{"compound": "spinel CdAl₂O₄", "system": "(100) face", "method": "r2SCAN", "surface energy [J/m2]": 1.4}
{"compound": "W5Mn4Ru", "space_group": "P4/mmm", "system": "(201) surface", "method": "r2SCAN", "surface energy [J/m2]": 2.7}